Simulation summary

Crystal  System  Theory  Remark  E_seg at the most stable site (reference: most stable site in bulk Ir, negative = bound) [eV]
Cl solute at the fcc Ir Σ3 (112)[1-10] STGB  boundary loaded with 1.38 solute atoms per nm²  r²SCAN  this method missed its lab check  -1.72